Calculated properties

Cl substituting for Te (site 3 of 4) in WMoTe4 in P21/m (1 in 16) was studied in PBE (remark: doubtful: it includes the strain energy of another functional's geometry), where its substitution energy equals -0.44 eV.
Within PBE, the Ni$_2$Cu$_3$ (001) surface in Immm, No. 71 (19.0 Å film) (remark: doubtful) is found to have a net moment of 0.12 μB per atom.